First-principles data

Task: estimate the CCSD(T)//ωB97X-D3(BJ) result for the gas-phase oxidative addition IrCp + H2 → IrH2Cp (remark: the same calculation in ωB97M-V missed its lab check on transition metals' reaction enthalpies; strong spin-orbit coupling is left out).
Answer: reaction enthalpy at 298 K -272.5 kJ/mol

Task: estimate the ωB97M-V//PBE0-D3(BJ) result for the gas-phase reaction AlMe2(NHiPr) → AlMe2(NH2) + propene (remark: not checked against measurements).
Answer: reaction enthalpy at 298 K 62.1 kJ/mol, Gibbs energy of reaction at 298 K and 1 bar 12 kJ/mol, Gibbs energy of reaction at 500 K and 1 bar -25 kJ/mol and Gibbs energy of reaction at 700 K and 1 bar -62 kJ/mol

Task: estimate the RPBE//PBE0-D3(BJ) result for the gas-phase reaction WH2Cp2 → WCp2 + H2 (remark: not checked against measurements).
Answer: reaction enthalpy at 298 K 148.6 kJ/mol

Q: What does r²SCAN-D4//ωB97X-D3(BJ) give for the gas-phase reaction Hf(N(CH3)2)4 + SiH3NHSiH3 → Hf(N(SiH3)2)(N(CH3)2)3 + HN(CH3)2 (second reactant: a molecular model of an imide bridge; surface modeled: silicon nitride) (remark: not checked against measurements)?
A: The reaction enthalpy at 298 K is -31.6 kJ/mol.

Task: estimate the CCSD(T)//PBE0-D3(BJ) result for the gas-phase reaction Hf(NMe2)4 + NH3 → Hf(NH2)(NMe2)3 + HNMe2 (remark: not checked against measurements).
Answer: reaction enthalpy at 298 K 8.2 kJ/mol

Task: estimate the RPBE//PBE0-D3(BJ) result for the gas-phase reaction Al(N(CH3)2)Cl2 → Al(CH3NCH2)Cl2 + H (remark: not checked against measurements).
Answer: reaction enthalpy at 298 K 354.4 kJ/mol

Q: What does PBE0-D3(BJ) give for the gas-phase reaction SiEtCl3 → SiHCl3 + C2H4 (remark: not checked against measurements)?
A: The reaction enthalpy at 298 K is 163.2 kJ/mol and the reaction entropy at 298 K and 1 bar is 147 J/(mol K).

Task: estimate the ωB97M-V//PBE0-D3(BJ) result for the gas-phase reaction GeCl3(NHEt) → GeCl3(NH2) + C2H4 (remark: not checked against measurements).
Answer: reaction enthalpy at 298 K 70.8 kJ/mol, Gibbs energy of reaction at 298 K and 1 bar 23 kJ/mol, Gibbs energy of reaction at 500 K and 1 bar -12 kJ/mol and Gibbs energy of reaction at 700 K and 1 bar -46 kJ/mol

Task: estimate the RPBE//PBE0-D3(BJ) result for the gas-phase reaction CH3CHNCH3 → CH3CHN + CH3.
Answer: reaction enthalpy at 298 K 278.3 kJ/mol

Task: estimate the ωB97M-V//ωB97X-D3(BJ) result for the gas-phase reaction HfCp2Cl2 + SiH(NH2)3 → HfHCpCl2 + Si(NH2)3(cyclo[CHCHCHCHCH]) (second reactant: a molecular model of a hydride on nitride; surface modeled: silicon nitride) (remark: not checked against measurements).
Answer: reaction enthalpy at 298 K 149.1 kJ/mol, Gibbs energy of reaction at 100 °C and 1 bar 136.7 kJ/mol, Gibbs energy of reaction at 200 °C and 1 bar 133.9 kJ/mol, Gibbs energy of reaction at 300 °C and 1 bar 131.1 kJ/mol and Gibbs energy of reaction at 400 °C and 1 bar 128.3 kJ/mol

Task: estimate the RPBE//PBE0-D3(BJ) result for the gas-phase reaction HN(CH3)2 → CH3NCH2 + H2 (remark: not checked against measurements).
Answer: reaction enthalpy at 298 K 78.4 kJ/mol

Task: estimate the ωB97M(2)//PBE0-D3(BJ) result for the gas-phase reaction TaCp(CO)4 → Ta(CO)4 + Cp (remark: not checked against measurements).
Answer: reaction enthalpy at 298 K 554.6 kJ/mol